Computed values

Formula & Space group & Functional & Result \\
\hline
TaNi$_5$ & F$\bar{4}$3m & DFT (r2SCAN) & density 11.38 g/cm³; mean nearest-neighbor separation 2.429 Å; a-axis length 6.517 Å; average nearest-neighbor distance at the 16-coordinate Ta site 2.733 Å \\
TaTi$_5$C$_3$N$_3$ & P4mm & DFT (r2SCAN) & density 6.889 g/cm³; mean nearest-neighbor separation 2.126 Å; a-axis length 3.049 Å; lattice parameter c 12.92 Å; average nearest-neighbor distance at the 6-coordinate Ta site 2.167 Å \\